Computed values

## Ga₂TeSe (Cm)
PBE+D3(BJ) results
remark: doubtful
lattice constant c: 5.293 Å

## IrV₃O₆ (R3m)
PBE results
remark: doubtful
lattice constant c: 19.86 Å
mean distance from the Ir site to its 3 nearest neighbours: 1.980 Å

## S (Pbam), +1% uniaxial strain along [001]
PBE+D3(BJ) results
lattice constant c: 2.551 Å
density: 2.561 g/cm³
mean transverse strain: -0.113 %
expt.: unstrained S (rhombic α, Fddd): density 2.07 g/cm³ (293 K)

## In₅P₃As₂ (I-4m2), -0.5% uniaxial strain along [100]
PBE results
lattice constant c: 30.28 Å
density: 4.911 g/cm³
mean distance to the nearest neighbour: 2.605 Å
shortest distance from P to its first shell of neighbours: 2.591 Å
longest distance from P to its first shell of neighbours: 2.597 Å
mean transverse strain: 0.136 %

## Ba2ZrTiO6 (Pmm2)
PBE results
remark: doubtful
lattice constant c: 4.218 Å

## Al₄TeSe₂S (P3m1)
PBE+D3(BJ) results
remark: doubtful
lattice constant c: 16.27 Å

## CdZn4S5 (R3m), +2.4% biaxial strain in the (10-10) plane
PBEsol results
lattice constant c: 48.72 Å
density: 4.263 g/cm³
mean distance to the nearest neighbour: 2.360 Å
shortest distance from Zn to its first shell of neighbours: 2.343 Å
longest distance from Zn to its first shell of neighbours: 2.370 Å
strain normal to the (10-10) plane: -2.089 %

## Mn₂NiZn (P4/mmm), -1% uniaxial strain along [100]
PBE results
lattice constant c: 6.154 Å
density: 7.386 g/cm³
mean distance to the nearest neighbour: 2.552 Å
shortest distance from Zn to its first shell of neighbours: 2.630 Å
longest distance from Zn to its first shell of neighbours: 3.077 Å
mean transverse strain: 0.474 %